Task: estimate the r2SCAN with HSE06 band edges result for Zn vacancy in CdZnGe2P4 (I-4) (remark: further charges may be stable).
Answer: number of unpaired electrons (q = +2) 0.00, number of unpaired electrons (q = +1) 1, number of unpaired electrons (q = 0) 0.00 and number of unpaired electrons (q = -2) 0.00

Q: What does r²SCAN give for the (110) surface of Li$_3$TaO$_4$ (lithium tantalum oxide) (Pmn2$_1$) (outermost layer Li, subsurface O and Li, from the bulk band edges)?
A: The ionisation energy is 6.77 eV.

Q: What does r2SCAN+U give for the (111) surface of TaWO$_4$ (tantalum tungsten oxide) (Cmmm) (outermost layer 2 O, subsurface TaW, from the bulk band edges)?
A: The ionisation energy is 4.66 eV.

Task: estimate the HSE result for nitrogen substituting for sulfur in 2H-GaS.
Answer: charge-state transition level (0/-) referenced to the VBM 0.58 eV and charge-state transition level (0/-) under the CBM 1.82 eV

Task: estimate the r2SCAN with HSE06 band edges result for interstitial hydrogen in Li$_5$ReO$_6$ (lithium rhenium oxide) (C2/m) (growth conditions giving the lowest defect formation energy) (remark: further charges may be stable).
Answer: ΔH$_f$ (E$_F$ = E$_{VBM}$ + E$_g$/2) -0.51 eV

Task: estimate the r²SCAN result for a complex of a tellurium vacancy and chlorine substituting for tellurium in zinc-blende CdTe (remark: the host may rearrange around Cl_Te–v_Te(+1)).
Answer: E$_b$ (($\mathrm{Cl_{Te}}$–$\mathrm{V_{Te}}$) (q = +1) from $\mathrm{Cl_{Te}}$ (q = +1) + $\mathrm{V_{Te}}$ (q = 0), positive means attraction) 0.31 eV

Q: What does r²SCAN give for a neutral strontium vacancy in layered perovskite Sr$_2$RuO$_4$ (strontium-rich environment)?
A: The unrelaxed E$_{form}$ is 6.92 eV and the variation of the total magnetic moment is 2.1 μ_B.

Q: What does r2SCAN+rVV10 with HSE06 band edges give for cobalt substituting for zirconium in ZrS$_2$ (zirconium sulfide) (R$\bar{3}$m)?
A: The charge-state transition level (+/0) referenced to the VBM is 0.27 eV, the charge-state transition level (+/0) under the CBM is 1.36 eV, the charge-state transition level (0/-) referenced to the VBM is 0.54 eV, the charge-state transition level (0/-) under the CBM is 1.09 eV, the charge-state transition level (-/2-) referenced to the VBM is 1.41 eV and the charge-state transition level (-/2-) under the CBM is 0.22 eV.

Q: What does r²SCAN give for intermetallic VIr$_2$Al$_8$(011) (Immm) (outermost layer V, subsurface Al)?
A: The WF is 3.36 eV.

Task: estimate the r2SCAN+rVV10 result for C$_7$H$_6$CuMo$_2$N$_4$O$_7$(102) (P$\bar{1}$) (outermost layer O, subsurface O and OH).
Answer: surface energy γ 0.24 J m⁻²

Task: estimate the r²SCAN result for the (211) surface of Cu$_2$MgO$_4$ (copper magnesium oxide) (I4$_1$/a) (outermost layer O, subsurface O and MgO).
Answer: WF 6.02 eV

Q: What does r²SCAN give for the (0001) surface of Hg (P6/mmm) (ending in half a plane of Hg over 2 Hg)?
A: The outward displacement of the outermost Hg atoms relative to the slab centre is -0.06 Å.

Task: estimate the HSE result for a complex of interstitial hydrogen and an oxygen vacancy in α-SnO (P4/nmm) (remark: the atom fills the vacancy; shallow levels aren't counted).
Answer: only stable defect charge 1 e

Q: What does r2SCAN with HSE06 band edges give for magnesium substituting for indium in In$_2$MoO$_6$ (indium molybdenum oxide) (P4$_2$/mnm) (remark: further charges may be stable)?
A: The no-phonon line energy for electron trapping by the defect in charge state 0 is 1.57 eV, the d$_{FC}$ (electron capture, initial charge state 0) is 1.14 eV, the average vibrational quantum for electron capture by a centre of charge 0 is 44 meV, the lower-bound estimate of the Huang–Rhys parameter S for electron trapping in charge state 0 is 25.9 and the classical activation energy for non-radiative electron capture by a centre of charge 0 is 0.04 eV.

Task: estimate the r²SCAN result for the (11$\bar{2}$0) surface of GdScO$_3$ (gadolinium scandium oxide) (P6$_3$/mmc) (outermost layer GdScO$_3$, subsurface GdScO$_3$).
Answer: sphere-integrated magnetisation of the outermost gadolinium atoms 6.81 μ_B

Task: estimate the PBE0 result for Li on Al's site next to Si on Al's site in wurtzite AlN (P63mc).
Answer: E$_b$ (($\mathrm{Li_{Al}}$–$\mathrm{Si_{Al}}$) (q = +1) from $\mathrm{Li_{Al}}$ (q = 0) + $\mathrm{Si_{Al}}$ (q = +1), positive means attraction) 0.36 eV, E$_b$ (($\mathrm{Li_{Al}}$–$\mathrm{Si_{Al}}$) (q = 0) from $\mathrm{Li_{Al}}$ (q = -1) + $\mathrm{Si_{Al}}$ (q = +1), positive means attraction) 0.80 eV and E$_b$ (($\mathrm{Li_{Al}}$–$\mathrm{Si_{Al}}$) (q = -1) from $\mathrm{Li_{Al}}$ (q = -2) + $\mathrm{Si_{Al}}$ (q = +1), positive means attraction) 1.26 eV

Q: What does r2SCAN+rVV10 with HSE06 band edges give for phosphorus substituting for arsenic in GeSi$_2$As$_3$ (C2/m) (4i site at (0.33, 0, 0.33), under the growth conditions most favorable for the defect)?
A: The formation energy (charge 0, Fermi level at VBM) is -0.05 eV.

Task: estimate the r²SCAN result for Y$_6$CrGe$_2$S$_{14}$(010) (P1) (outermost layer S, subsurface S and Y, from the bulk band edges).
Answer: ionisation energy 4.38 eV

Q: What does r²SCAN give for intermetallic CoPt$_8$(100) (I4/mmm) (outermost layer 3 Pt, subsurface CoPt$_2$)?
A: The surface energy γ is 2.24 J m⁻².

Q: What does r2SCAN with HSE06 band edges give for O on F's site in Rb2Bi2(SeO3)3F2 (Cm) (remark: further charges may be stable)?
A: The number of unpaired electrons (q = 0) is 1 and the number of unpaired electrons (q = -1) is 0.00.

Q: What does r2SCAN+rVV10 give for the (102) surface of AgCuAl$_2$Te$_4$ (silver copper aluminum telluride) (I$\bar{4}$) (outermost layer Te, subsurface AgCuAl$_2$Te$_3$, from the bulk band edges)?
A: The ionisation energy is 5.12 eV.

Q: What does r2SCAN+rVV10 with HSE06 band edges give for fluorine substituting for selenium in TlDySe$_2$ (thallium dysprosium selenide) (R$\bar{3}$m) (growth conditions giving the lowest defect formation energy)?
A: The ΔH$_f$ (E$_F$ = E$_{VBM}$ + E$_g$/2) is 1.54 eV.

Task: estimate the r2SCAN with HSE06 band edges result for manganese substituting for aluminum in grossular garnet Ca$_3$Al$_2$Si$_3$O$_{12}$.
Answer: no-phonon line energy for hole trapping by the defect in charge state -1 3.99 eV, relaxation energy for hole capture in charge state -1 1.35 eV, average phonon energy for hole capture in charge state -1 77 meV, lower-bound estimate of the Huang–Rhys parameter S for hole trapping in charge state -1 17.6, ΔE$_b$ (classical, nonradiative hole capture, q = -1) 1.29 eV and photoluminescence peak energy for radiative recombination of a valence-band hole with the defect in charge state -1 2.64 eV

Task: estimate the r2SCAN+U result for Cs$_2$Mn(SO$_4$)$_2$·6H$_2$O(010) (P2$_1$/c) (outermost layer O, subsurface OH).
Answer: surface LUMO depth below the bulk conduction band minimum 0.12 eV and directionally averaged tensile surface stress 0.3 N/m

Task: estimate the r2SCAN with HSE06 band edges result for a native silicon interstitial in moganite (SiO$_2$) (growth conditions giving the lowest defect formation energy) (remark: further charges may be stable).
Answer: formation energy (charge +4, Fermi level at VBM) -5.25 eV, formation energy (charge +3, Fermi level at VBM) -3.75 eV, formation energy (charge +2, Fermi level at VBM) -2.44 eV, formation energy (charge +1, Fermi level at VBM) 1.74 eV, formation energy (charge 0, Fermi level at VBM) 5.71 eV and formation energy (charge -1, Fermi level at VBM) 11.10 eV

Task: estimate the r2SCAN with HSE06 band edges result for an oxygen vacancy in monoclinic Sr$_2$ScSbO$_6$ (Wyckoff position 4e at (0.31, 0.23, 0.03)) (remark: further charges may be stable).
Answer: FWHM at 300 K of the luminescence from electron capture by a centre of charge +1 0.72 eV

Task: estimate the HSE result for Si on Hf's site next to Si on Hf's site in HfO2 (Pca21) (remark: the host may rearrange around Si_Hf–Si_Hf(+2); shallow levels aren't counted).
Answer: upper limit of the stable charge-state range 2 e

Q: What does r2SCAN with HSE06 band edges give for silicon substituting for phosphorus in Sr$_3$P$_{14}$ (strontium phosphide) (P2$_1$/c) (Wyckoff 4e, fractional coordinates (0.38, 0.71, 0.73), defect formation energy minimized over allowed chemical potentials) (remark: further charges may be stable)?
A: The ΔH$_f$ (E$_F$ = E$_{VBM}$ + E$_g$/2) is 1.10 eV.

Q: What does r²SCAN give for CsCl-type ScAu(110) (outermost layer ScAu, subsurface ScAu)?
A: The outward displacement of the outermost Sc atoms relative to the slab centre is 0.05 Å and the outward displacement of the outermost Au atoms relative to the slab centre is -0.19 Å.

Task: estimate the r2SCAN with HSE06 band edges result for Er on Zn's site in ilmenite-type ZnGeO3 (R-3) (in the growth that favours it most).
Answer: ΔH$_f$ (E$_F$ = E$_{VBM}$ + E$_g$/2) 0.04 eV

Task: estimate the r2SCAN with HSE06 band edges result for Sr on Ag's site in Ag2SiO3 (P212121) (site 4a at 0.1 0.13 0.62, in equilibrium with the phases into which the crystal would decompose) (remark: further charges may be stable).
Answer: ΔH$_f$ (E$_F$ = E$_{VBM}$ + E$_g$/2) 1.28 eV

Task: estimate the r²SCAN result for intermetallic TmAu$_3$(100) (Pmmn) (outermost layer TmAu$_3$, subsurface TmAu$_3$).
Answer: outward displacement of the outermost Tm atoms relative to the slab centre -0.13 Å and outward displacement of the outermost Au atoms relative to the slab centre 0.04 Å